crystal, system, functional, remark, result
the reaction RuO* → Ru* + O* on Ru(0001), -, RPBE//rev-vdW-DF2, this method puts whole depositions too far uphill, "reaction energy E_rxn, non-interacting separate adsorbates -0.15 eV"
elementary step SiCl* → Cl* + Si* on the (111) surface of NiSi terminated by both Ni and Si, -, r2SCAN+rVV10//rev-vdW-DF2, not checked against measurements, "reaction energy E_rxn, non-interacting separate adsorbates -0.43 eV"
dissociation of adsorbed RhCl2 into adsorbed RhCl and Cl on O-precovered Rh(111) (9.9 O atoms per nm²), 1.01 nm² cell, rev-vdW-DF2, "this method puts whole depositions too far uphill; the layer rearranges into a higher form than its reference, and a lower one may exist; the search may have missed a lower arrangement of the layer", "reaction energy E_rxn, non-interacting separate adsorbates 0.52 eV"
Al(C2H5)2 + IrCl(CO)3 → Al(C2H5)2Cl + Ir(CO)3 reaction with all species adsorbed on Al/Ir-terminated IrAl(110), -, r2SCAN+rVV10//rev-vdW-DF2, this method puts whole depositions too far uphill, "reaction energy E_rxn, non-interacting separate adsorbates -0.68 eV"
"loss of one H atom from adsorbed CH3CH2CH2CH3 to the Pt(111) surface, leaving CH3CH2CH2CH2* and H*", -, RPBE//rev-vdW-DF2, not checked against measurements, "reaction energy E_rxn, non-interacting separate adsorbates 0.14 eV"
clean Si(001)-(2×1) surface with rebonded SB step edges, "reaction SiH4(g) → SiH3* + H* (dissociative adsorption) at two neighbouring rebonded atoms at a step's foot (bare Si and bare Si), 4.73 nm² cell", HSE06-D3(BJ)//r2SCAN+rVV10, "not checked against measurements; a structure isn't fully relaxed; the steps were kept buckled, though a level form with spins is lower in some methods", "energy of reaction, from isolated reactants to product -2.49 eV"
the reaction CHCNCH* → CHNCC* + H* on Al/Co-terminated CoAl(110), -, optB88-vdW//rev-vdW-DF2, not checked against measurements, "reaction energy E_rxn, non-interacting separate adsorbates 0.31 eV"
AlHCl(a) → AlCl(a) + H(a) on RhAl(110)-Al/Rh, -, optB88-vdW//rev-vdW-DF2, this method puts whole depositions too far uphill; a bond is so stretched that an adsorbate may be little more than its pieces, "reaction energy E_rxn, non-interacting separate adsorbates -0.13 eV"
the reaction Ni(EtCp)* → Ni(cyclo[C(CHCH3)CHCHCHCH])* + H* on Al/Ni-terminated NiAl(110), -, r2SCAN+rVV10//rev-vdW-DF2, this method puts whole depositions too far uphill, "reaction energy E_rxn, non-interacting separate adsorbates 0.63 eV"
reaction Al(iPr-amd)I* → AlI* + iPr-amd* on Al-terminated θ-CuAl2(001), "iPr-amd: N,N'-diisopropylacetamidinate", RPBE//rev-vdW-DF2, this method puts whole depositions too far uphill, "reaction energy E_rxn, non-interacting separate adsorbates -0.38 eV"
the reaction Ti(CH3)Cl3* + H* → TiCl3* + CH4* on Al-terminated γ-TiAl(110), -, rev-vdW-DF2, this method puts whole depositions too far uphill, "reaction energy E_rxn, non-interacting separate adsorbates 0.31 eV"
NH3* → NH2* + H* on acac-precovered Ir(111) (1.9 acac/nm²), "1.61 nm² cell, acac: acetylacetonate", optB88-vdW//rev-vdW-DF2, not checked against measurements, "reaction energy E_rxn, non-interacting separate adsorbates 0.60 eV"
m-ZrO2(-111) hydroxylated with 4.5 bridging OH nm⁻², "reaction HfCl4 → HfCl3* + Cl*, 1.33 nm² cell", rev-vdW-DF2//r2SCAN+rVV10, not checked against measurements; the product is barely a minimum, "ΔE, separated reactants → adsorbed products -1.68 eV"
W(CH3)Cl5* + H* → WCl5* + CH4* on W(110), -, RPBE//rev-vdW-DF2, this method puts whole depositions too far uphill, "reaction energy E_rxn, non-interacting separate adsorbates -2.62 eV"
amorphous Si3N4 surface with 4.3 NH2 nm⁻² and 4.3 NH nm⁻², "reaction N-H* + MoO2Cl2 → N-MoO2Cl* + HCl at a full inhibitor layer of benzoic acid (bound by PhCOOH + NH2* → C7H5O2* + NH3; 4.3 per nm²), less one molecule per cell,, 1.16 nm² cell", r2SCAN+rVV10, not checked against measurements; its edge-sharing tetrahedra may be unusually reactive; one patch of a glass that a learned potential made; the slab has a lower form, "ΔE, separated reactants → adsorbed products 0.27 eV; net reaction energy with reactants and products at infinite separation 0.13 eV"
"loss of one H atom from adsorbed CH3N(CH)CH2 to the Mo(110) surface, leaving CH3N(CH)CH* and H*", -, optB88-vdW//rev-vdW-DF2, not checked against measurements, "reaction energy E_rxn, non-interacting separate adsorbates -0.34 eV"
dissociation of adsorbed CH3NCH into adsorbed CH3N and CH on the Al-terminated Al3Ti(110) surface, -, optB88-vdW//rev-vdW-DF2, not checked against measurements, "reaction energy E_rxn, non-interacting separate adsorbates -1.06 eV"
Si27C18O45H54 model of organosilicate glass (SiCOH) with a methyl-to-silicon ratio of 2:3, "reaction Si-CH3 + NH3 → Si-NH2 + CH4 of one molecule with one Si-CH3 bond, lowest found in a search over such bonds", rev-vdW-DF2 on r2SCAN+rVV10 geometries, the same calculation in r2SCAN+rVV10 missed its lab check on reaction energies; the glass is a bond-switching model, "energy change on reaction (starting from the free gas and the empty glass, by-product lost to the gas phase, negative if energetically favoured) -0.76 eV"
decomposition of adsorbed SiIOC(CH3)(CHC(CH3)(O)) to adsorbed SiOC(CH3)(CHC(CH3)(O)) and an adsorbed iodine atom on the silicon-terminated (011) surface of RhSi in the MnP structure (indexed with b < a < c), -, rev-vdW-DF2, not checked against measurements, "reaction energy E_rxn, non-interacting separate adsorbates 0.49 eV"
amorphous MoO3 with 4.1 OH per nm² (a model of molybdenum's native oxide), "reaction MoO2Br2 → MoO2Br* + Br*, 1.46 nm² cell", ωB97M-V//r2SCAN+rVV10, not checked against measurements; one patch of a glass that a learned potential made, "ΔE, separated reactants → adsorbed products -0.39 eV"
"loss of one Cl atom from adsorbed SiClCH3 to the Ni(111) surface, leaving SiCH3* and Cl*", -, RPBE//rev-vdW-DF2, not checked against measurements, "reaction energy E_rxn, non-interacting separate adsorbates -0.35 eV"
H-terminated 4H-SiC(0001) with bilayer steps, "reaction H* + H* → H2(g) (recombinative desorption) at an atom of a step's edge and a top atom bonded to it (C-H and Si-H), 2.62 nm² cell", ωB97M-V//r2SCAN+rVV10, not checked against measurements, "E_rxn to fully separated products 3.13 eV; E_rxn, adsorbed final state, no desorption 2.97 eV; desorption energy of the gaseous product 0.16 eV"
CH2* → CH* + H* on the Al-terminated Al3Ta(110) surface, -, r2SCAN+rVV10//rev-vdW-DF2, not checked against measurements, "reaction energy E_rxn, non-interacting separate adsorbates 0.69 eV"
reaction NH* → H* + N* on Si-terminated ZrSi2(021) (axes c < a < b), -, rev-vdW-DF2, not checked against measurements, "reaction energy E_rxn, non-interacting separate adsorbates 0.07 eV"
elementary step Ta(CH3O)3N(ad) → Ta(CH3O)2N(ad) + CH3O(ad) on ε-TaN(10-11) terminated by N atoms, -, RPBE//rev-vdW-DF2, this method puts whole depositions too far uphill, "reaction energy E_rxn, non-interacting separate adsorbates -0.70 eV"
decomposition of adsorbed SiF4 to adsorbed SiF3 and adsorbed F on silicon-terminated tetragonal MoSi2(112) with 14.5 preadsorbed fluorine atoms per square nanometer, 1.24 nm² cell, r2SCAN+rVV10//rev-vdW-DF2, "not checked against measurements; the surface itself rearranges; the layer rearranges into a lower form than its reference; the layer rearranges into a higher form than its reference, and a lower one may exist; an adsorbed state may be short-lived; the layer has a lower arrangement that the search missed; may include a further rebuilding of the surface", "reaction energy E_rxn, non-interacting separate adsorbates 0.80 eV"
surface reaction NH(ads) + O(ads) → OH(ads) + N(ads) on Si-terminated PtSi(011) (b < a < c setting), -, RPBE//rev-vdW-DF2, not checked against measurements; the surface itself rearranges, "reaction energy E_rxn, non-interacting separate adsorbates 0.12 eV"
amorphous SiO2 surface with an OH density of 4.1 nm⁻², "reaction O-[C5H13O2Si]* + Hf(MeCp)2Me(OMe) → O-Hf(MeCp)2(OMe)* + [C5H13O2Si]Me (Hf(MeCp)2Me(OMe) = methoxo(methyl)bis(methylcyclopentadienyl)hafnium) at a full inhibitor layer of trimethoxy(propyl)silane (bound by Si(nPr)(OMe)3 + H* → SiC5H13O2* + CH4O; 2.8 per nm²), less one molecule per cell,, 1.45 nm² cell", HSE06-D3(BJ)//r2SCAN+rVV10, not checked against measurements; one patch of a glass that a learned potential made; the separated products may be too high; the slab has a lower form, net reaction energy with reactants and products at infinite separation -0.51 eV
a-LaAlO3, "reaction La-O + H2O → La-OH + H-O of one molecule with one La-O bond, at one 2.5 Å bond picked for a low transition state, with the attacked La bonded to 6 O, and the leaving O to 1 Al and 3 La at angles of 91°, 111° and 141° to the bond", r2SCAN+rVV10, this method missed its lab check on reaction energies; a learned potential made the glass; other bonds change too; the search is unsure in glasses with a metal; the attacked bond doesn't fully break, "ΔrE relative to the infinitely separated molecule and glass, negative if exoergic -1.39 eV"
reaction Ti(N(CH3)2)2(Cp)* → Ti(N(CH3)2)2* + (Cp)* on N/Ti-terminated TiN(100), -, r2SCAN+rVV10//rev-vdW-DF2, this method puts whole depositions too far uphill, "reaction energy E_rxn, non-interacting separate adsorbates 0.88 eV"
MoOCl4(ad) → MoOCl3(ad) + Cl(ad) on β-Mo2N(001) (Mo/N-terminated), -, RPBE//rev-vdW-DF2, this method puts whole depositions too far uphill, "reaction energy E_rxn, non-interacting separate adsorbates -0.76 eV"
the reaction Ru(acac)2(CO)2* → Ru(CH3C(O)CC(CH3)O)(acac)(CO)2* + H* on Ru/Si-terminated CsCl-type RuSi(110), acac: acetylacetonate, r2SCAN+rVV10//rev-vdW-DF2, this method puts whole depositions too far uphill, "reaction energy E_rxn, non-interacting separate adsorbates -0.77 eV"